crystal & case & functional & remark & result \\
\hline
In-Ga-Zn oxide (amorphous, 1:4:1 metal atomic ratio) & Ga atom (bonded to 4 O at 1.82 to 1.90 Å) (the higher in coupling of 2 such), quenched structure 7, no defects & r²SCAN with semicore states & such values missed their lab check; a learned potential made the glass & quadrupole coupling C_Q of ⁷¹Ga 13.1 MHz \\
amorphous In-Ga mixed oxide with a molar In-to-Ga ratio of 1:5 & Ga atom (bonded to 4 O; 3.48 Å from the defect) at interstitial H (charge -1; as H on metal; nearest metals Ga at 1.5 Å, In at 2.5 Å, Ga at 2.8 Å, Ga at 2.9 Å and Ga at 3.2 Å) & LAK on r²SCAN geometries & such values missed their lab check; a learned potential made the glass; usually not the lowest form at this charge & quadrupole coupling C_Q of ⁷¹Ga 11.7 MHz \\
amorphous In-Ga mixed oxide with a molar In-to-Ga ratio of 1:2 & Ga atom (bonded to 4 O at 1.84 to 1.90 Å) (the higher in coupling of 2 such), quenched structure 4, no defects & LAK on r²SCAN geometries & such values missed their lab check; a learned potential made the glass & quadrupole coupling C_Q of ⁷¹Ga 17.3 MHz \\
In-Ga-Zn oxide (amorphous, 1:2:1 metal atomic ratio) & Ga atom (bonded to 4 O; to 5 O without the defect; 2.30 Å from the defect) at an O vacancy (charge +2; the missing O was bonded to 2 Ga and 1 Zn; nearest metals Zn at 2.1 Å, Ga at 2.3 Å, Ga at 2.9 Å, Ga at 3.0 Å and Zn at 3.7 Å) & LAK on r²SCAN geometries & such values missed their lab check; a learned potential made the glass & quadrupole coupling C_Q of ⁷¹Ga 19.9 MHz \\
amorphous Ga2O3 & Ga atom (bonded to 4 O; 3.96 Å from the defect) at an O vacancy (charge +2; the missing O was bonded to 3 Ga; nearest metals Ga at 1.7 Å, Ga at 2.1 Å, Ga at 2.8 Å, Ga at 3.1 Å and Ga at 3.6 Å) & HSE06 on r²SCAN geometries & such values missed their lab check; a learned potential made the glass; includes a lasting rearrangement of the glass & quadrupole coupling C_Q of ⁷¹Ga 16.2 MHz \\
amorphous Ga-Zn mixed oxide with a molar Ga-to-Zn ratio of 5:1 & Ga atom (bonded to 4 O; to 5 O without the defect; 1.82 Å from the defect) at an O vacancy (charge +2; the missing O was bonded to 3 Ga; nearest metals Ga at 1.8 Å, Ga at 2.4 Å, Ga at 2.6 Å, Ga at 2.9 Å and Ga at 3.3 Å) & LAK on r²SCAN geometries & such values missed their lab check; a learned potential made the glass; includes a lasting rearrangement of the glass; the sign means little, as η is near 1 & quadrupole coupling C_Q of ⁷¹Ga 10.7 MHz \\
In-Ga-Zn oxide (amorphous, 2:3:1 metal atomic ratio) & Ga atom (bonded to 4 O at 1.83 to 1.90 Å), quenched structure 5, no defects & LAK on r²SCAN geometries & such values missed their lab check; a learned potential made the glass & quadrupole coupling C_Q of ⁷¹Ga 11.0 MHz \\
amorphous Ga-Zn oxide (Ga:Zn = 1:1) & Ga atom (bonded to 4 O; 3.86 Å from the defect) at an O vacancy holding two H (charge 0; as two H on metals; the missing O was bonded to 2 Ga and 1 Zn; nearest metals Ga at 1.8 Å, Zn at 2.0 Å, Zn at 3.0 Å, Zn at 3.1 Å and Ga at 3.2 Å) & LAK on r²SCAN geometries & such values missed their lab check; a learned potential made the glass; includes a lasting rearrangement of the glass & quadrupole coupling C_Q of ⁷¹Ga 5.3 MHz \\
In-Ga-Zn oxide (amorphous, 3:2:1 metal atomic ratio) & Ga atom (bonded to 4 O; 3.46 Å from the defect) at an O vacancy holding two H (charge 0; as two H on metals; the missing O was bonded to 3 In and 1 Ga; nearest metals In at 2.1 Å, Ga at 2.2 Å, In at 2.4 Å, In at 2.4 Å and Ga at 3.7 Å) & HSE06 on r²SCAN geometries & such values missed their lab check; a learned potential made the glass & quadrupole coupling C_Q of ⁷¹Ga -11.9 MHz \\
amorphous In-Ga mixed oxide with a molar In-to-Ga ratio of 3:1 & Ga atom (bonded to 4 O; to 5 O without the defect; 2.10 Å from the defect) at an O vacancy (charge +2; the missing O was bonded to 2 In and 2 Ga; nearest metals Ga at 2.0 Å, Ga at 2.1 Å, In at 2.6 Å, In at 2.7 Å and In at 3.6 Å) & HSE06 on r²SCAN geometries & such values missed their lab check; a learned potential made the glass & quadrupole coupling C_Q of ⁷¹Ga -15.3 MHz \\
amorphous Ga-Zn mixed oxide with a molar Ga-to-Zn ratio of 2:1 & Ga atom (bonded to 4 O at 1.83 to 1.87 Å) (the 3rd highest in coupling of 3 such), quenched structure 6, no defects & LAK on r²SCAN geometries & such values missed their lab check; a learned potential made the glass & quadrupole coupling C_Q of ⁷¹Ga -11.6 MHz \\
amorphous InGaZnO$_4$ generated with a cooling rate of 3 K/ps & Ga atom (with a share of the trapped electrons; neighbours O at 1.86, 1.87 and 1.91 Å; nearest metal In at 2.64 Å; 2.58 Å from the defect) at an O vacancy holding one H (charge -1; as H on metal; the missing O was bonded to 1 In, 1 Ga and 1 Zn; nearest metals Zn at 1.7 Å, In at 2.0 Å, Ga at 2.6 Å, Ga at 3.4 Å and Ga at 3.6 Å) & HSE06 on r²SCAN geometries & such values missed their lab check; a learned potential made the glass; metals trap two of the electrons, and in HSE06 such forms are almost never as stable as charge +1 & quadrupole coupling C_Q of ⁷¹Ga 30.0 MHz; field-gradient asymmetry η 0.09 \\
In-Ga-Zn oxide (amorphous, 1:1:2 metal atomic ratio) & Ga atom (bonded to 4 O; 3.67 Å from the defect) at interstitial H (charge -1; as H on metal; nearest metals Zn at 1.8 Å, Zn at 1.8 Å, Zn at 2.5 Å, Zn at 2.7 Å and In at 3.0 Å) & LAK on r²SCAN geometries & such values missed their lab check; a learned potential made the glass; usually not the lowest form at this charge & quadrupole coupling C_Q of ⁷¹Ga 16.1 MHz \\
amorphous In-Ga mixed oxide with a molar In-to-Ga ratio of 1:1 & Ga atom (bonded to 5 O; to 4 O without the defect; 3.53 Å from the defect) at an O vacancy (charge +2; the missing O was bonded to 1 In and 2 Ga; nearest metals In at 2.4 Å, Ga at 2.9 Å, In at 3.3 Å, Ga at 3.4 Å and Ga at 3.5 Å) & r2SCAN meta-GGA & such values missed their lab check; a learned potential made the glass; includes a lasting rearrangement of the glass & quadrupole coupling C_Q of ⁷¹Ga -17.9 MHz; field-gradient asymmetry η 0.71 \\
amorphous Ga-Zn mixed oxide with a molar Ga-to-Zn ratio of 1:2 & Ga atom (neighbours O at 1.87, 1.89 and 1.91 Å; H at 1.52 Å; nearest metal Zn at 2.87 Å; 1.52 Å from the defect) at interstitial H (charge -1; as H on metal; nearest metals Ga at 1.5 Å, Ga at 2.6 Å, Zn at 2.9 Å, Zn at 3.0 Å and Ga at 3.1 Å) & r2SCAN meta-GGA & such values missed their lab check; a learned potential made the glass; usually not the lowest form at this charge; includes a lasting rearrangement of the glass & quadrupole coupling C_Q of ⁷¹Ga -30.6 MHz; field-gradient asymmetry η 0.67 \\
In-Ga-Zn oxide (amorphous, 5:1:6 metal atomic ratio) & Ga atom (bonded to 4 O; 2.41 Å from the defect) at an O vacancy (charge +2; the missing O was bonded to 1 In, 1 Ga and 2 Zn; nearest metals Zn at 1.9 Å, Zn at 2.2 Å, Ga at 2.4 Å, In at 2.6 Å and Zn at 3.1 Å) & r2SCAN meta-GGA & such values missed their lab check; a learned potential made the glass & quadrupole coupling C_Q of ⁷¹Ga 11.8 MHz; field-gradient asymmetry η 0.81 \\
amorphous Ga-Zn mixed oxide with a molar Ga-to-Zn ratio of 1:5 & Ga atom (bonded to 4 O at 1.79 to 1.88 Å) (the higher in coupling of 2 such), quenched structure 5, no defects & r²SCAN with semicore states & such values missed their lab check; a learned potential made the glass & quadrupole coupling C_Q of ⁷¹Ga 17.5 MHz \\